First-principles data

CaPd6Zn5 (Cmmm) was studied in r2SCAN, where its mean Bader basin volume (Ca) equals 11.2 Å³, its mean Bader basin volume (Pd) equals 18.0 Å³ and its mean Bader basin volume (Zn) equals 12.1 Å³.
Ho2CuB4O10 (P21/c) was studied in r2SCAN+U, where its net moment without 4f moments equals 1 μB per formula unit and its magnetisation without 4f moments equals 0.076 T.
CH3NdO7S (P43) was studied in r2SCAN+rVV10 shifted to the HSE06 gap, where its refractive index at long wavelengths equals 1.66, its electronic permittivity equals 2.75, its refractive index at 589 nm equals 1.67, its birefringence at long wavelengths equals 0.021, its birefringence at 589 nm equals 0.023 and its Abbe number equals 67.
Within r2SCAN, trigonal K2Pb2Ti2O7 (potassium lead titanium oxide) (No. 147) is found to have an electrons per atom (filled shells, Ti 3d) of 2.1, a band centre from the valence band top (filled shells, Ti 3d) of -2.52 eV, an electrons per atom (filled shells, O 2p) of 4.9 and a band centre from the valence band top (filled shells, O 2p) of -1.84 eV.
The 155Gd Mössbauer spectrum of monoclinic Gd2CoGe2 (gadolinium cobalt germanide) (No. 12) was studied in r2SCAN, where its mean isomer shift against a source in SmPd3 equals 0.44 mm/s.
orthorhombic Y-Ag-Au compound Y6Ag5Au (No. 65) was studied in r2SCAN, where its elastic constant (C44) equals 33.7 GPa, its elastic constant (C55) equals 34.4 GPa and its elastic constant (C66) equals 25.5 GPa.
Within r2SCAN, rhombohedral Zr-Ni-Al compound ZrNi4Al3 (No. 166) is found to have a resistivity times mean free path along worst axis of 12.0 ×10⁻¹⁶ Ω m².
cubic Zr-Co-Sn compound ZrCo4Sn (No. 216) was studied in r2SCAN, where its states at the Fermi level per eV per atom of its element (Zr 4d) equals 0.20, its states at the Fermi level per eV per atom of its element (Co 3d) equals 1.49, its states at the Fermi level per eV per atom of its element (Sn 5s) equals 0.028 and its states at the Fermi level per eV per atom of its element (Sn 5p) equals 0.066.
Within r2SCAN+rVV10, triclinic C18H10Cl2CuN4 (No. 2) is found to have a field gradient Vzz (Cu) of -8.82 ×10²¹ V/m², a field gradient's asymmetry (Cu) of 0.09, a quadrupole coupling size (Cu) of 46.9 MHz and a highest NQR line (Cu) of 23.5 MHz.
Within r2SCAN, cubic Sc3SnB (scandium tin boride) (No. 221) (remark: metallic, and in good metals electrons carry most of the heat) is found to have an electronic thermal conductivity by Wiedemann Franz at 300 K of 13 W/(m K), a bulk over shear modulus of 1.18, a longitudinal sound speed of 6.55 km/s, a transverse sound speed of 4.14 km/s, a mean sound speed of 4.55 km/s, a Debye temperature of 499 K and a minimum lattice thermal conductivity of 1.1 W/(m K).
Within r2SCAN, monoclinic Sc-Ga-Al compound Sc3Ga3Al (No. 12) is found to have a states at the Fermi level of 0.52 per eV per atom.
orthorhombic Sc6InS4 (scandium indium sulfide) (No. 63) was studied in r2SCAN, where its elastic constant (C44) equals 44.4 GPa, its elastic constant (C55) equals 54.1 GPa and its elastic constant (C66) equals 81.7 GPa.
orthorhombic AgGe2SbTe4 (No. 42) was studied in r2SCAN+rVV10, where its reflectance (450 nm) equals 67 %, its reflectance (550 nm) equals 69 %, its reflectance (633 nm) equals 68 % and its reflectance (650 nm) equals 68 %.
Within r2SCAN+U+rVV10, monoclinic Na2MnNpCl8 (sodium manganese neptunium chloride) (No. 10) is found to have a nearest neighbours (Mn–Cl) of 2.39 Å, a nearest neighbours (Np–Cl) of 2.59 Å and a nearest neighbours (Na–Cl) of 2.68 Å.
Within r2SCAN, orthorhombic Ca3Sn2S7 (calcium tin sulfide) (No. 55) is found to have a mean Bader basin volume (Ca) of 14.0 Å³, a mean Bader basin volume (Sn) of 16.3 Å³ and a mean Bader basin volume (S) of 28.3 Å³.
trigonal Mg-Pd-Al compound Mg2PdAl6 (No. 164) was studied in r2SCAN, where its states at the Fermi level per eV per atom of its element (Pd 4d) equals 0.14 and its states at the Fermi level per eV per atom of its element (Al 3p) equals 0.27.
Within r2SCAN+rVV10, In2BiSb (P-4m2) is found to have an interband ε2 (0.5 eV) of 4.5, an interband ε2 (0.75 eV) of 5.0, an interband ε2 (1 eV) of 6.7, an interband ε2 (1.25 eV) of 15, an interband ε2 (1.5 eV) of 20 and an interband ε2 (2 eV) of 13.
Cs2KTlO3 (C2/m) was studied in r2SCAN+rVV10 shifted to the HSE06 gap, where its refractive index at 589 nm (at 39° from a) equals 1.91, its refractive index at 589 nm (along b) equals 2.02 and its refractive index at 589 nm (at 51° from c) equals 2.02.
orthorhombic K2PbBr4 (potassium lead bromide) (No. 65) was studied in r2SCAN+rVV10, where its hole mass (along b) equals 2.8 m_e, its hole mass (along c) equals 2.9 m_e and its hole mass (along a) equals 5.8 m_e.
Within r2SCAN, hexagonal MgIrB (magnesium iridium boride) (No. 187) is found to have a reflectance (450 nm) of 53 %, a reflectance (550 nm) of 40 %, a reflectance (633 nm) of 65 % and a reflectance (650 nm) of 72 %.
monoclinic W-Ga-Al compound W2Ga2Al7 (No. 12) was studied in r2SCAN (remark: metallic, and in good metals electrons carry most of the heat), where its bulk over shear modulus equals 2.20, its longitudinal sound speed equals 5.46 km/s, its transverse sound speed equals 2.91 km/s, its mean sound speed equals 3.25 km/s, its Debye temperature equals 384 K and its minimum lattice thermal conductivity equals 0.99 W/(m K).
orthorhombic AsOF (No. 33) was studied in HSE06, where its calculated band gap equals 5.43 eV.
monoclinic LaInO3 (lanthanum indium oxide) (No. 11) was studied in HSE06, where its calculated least direct gap equals 4.21 eV and its calculated band gap with spin-orbit coupling equals 3.82 eV.
rhombohedral Ra2SeS (No. 166) was studied in r2SCAN+rVV10, where its electron density of states mass equals 1.1 m_e, its effective density of conduction states at 300 K equals 2.8e+19 per cm³, its distance to the next conduction band equals 2.63 eV, its hole mass equals 1.1 m_e, its hole density of states mass equals 3.6 m_e and its effective density of valence states at 300 K equals 1.7e+20 per cm³.